DFT results

At the RPBE on r2SCAN geometries level, Zn substituting for Nb at the unstable stacking fault for 1/2[1-11] slip on (110) in Nb [Im-3m] (remark: not checked against measurements) shows a segregation energy at the site closest to the fault plane (negative = bound) of -0.030 eV.

At the RPBE on r2SCAN geometries level, scandium on an aluminum site at an antiphase domain boundary lying on (112) in Ru-Al compound RuAl [Pm-3m] (R = 1/2[11-1], after in-plane sliding away from the ideal structure) (remark: not checked against measurements) shows a segregation energy at the site closest to the fault plane (negative = bound) of -0.175 eV.

According to PBEsol on r2SCAN geometries, Li on Cd's site at the intrinsic stacking fault on (111) in CdTe [F-43m] (charge -1) (remark: not checked against measurements) has a dopant segregation energy at the site closest to the fault plane, taken from the side of the polar fault with the lower dopant energy, negative values meaning segregation is favored of 0.015 eV and a dopant segregation energy at the most favorable site near the fault, taken from the side of the polar fault with the lower dopant energy, negative values meaning segregation is favored of 0.004 eV.

According to HSE06 on r2SCAN geometries, Fe on Zn's site at the I1 stacking fault on (0001) in ZnO [P63mc] (charge +1) (remark: not checked against measurements) has a dopant segregation energy at the site closest to the fault plane, taken from the side of the polar fault with the lower dopant energy, negative values meaning segregation is favored of 0.020 eV and a dopant segregation energy at the most favorable site near the fault, taken from the side of the polar fault with the lower dopant energy, negative values meaning segregation is favored of -0.004 eV.